According to r²SCAN, CoPd₂Pt₂ (I4/mmm, no. 139) has a shear modulus of 82.2 GPa, a Young's modulus of 219 GPa, a Poisson ratio of 0.33, a density of 15.3 g/cm³, a hydrostatic bulk modulus of 215 GPa and a universal anisotropy index of 0.85.
At the r²SCAN level, Hg4SiS6 (Cc) shows an elastic constant (C11) of 63.8 GPa, an elastic constant (C12) of 30.4 GPa, an elastic constant (C13) of 25.9 GPa, an elastic constant (C22) of 65.1 GPa, an elastic constant (C23) of 28.5 GPa and an elastic constant (C33) of 66.4 GPa.
At the r2SCAN shifted to the HSE06 gap+SOC level, Li₂AgBi₃Se₆ (C2/m, no. 12) shows a theoretical onset above band gap of 0.38 eV, an onset of direct absorption at 10 per μm of 1.51 eV, a direct absorption at 589 nm of 36 per μm and an efficiency of an ideal solar cell 0.5 μm thick by direct absorption of 14.7 %.
According to r²SCAN, Sr₂Zn₄Sn₃Bi (P4̄m2, no. 115) has a shear modulus of 19.0 GPa, a Young's modulus of 50.6 GPa, a Poisson ratio of 0.33, a density of 6.59 g/cm³, a hydrostatic bulk modulus of 50.4 GPa and a universal anisotropy index of 1.3.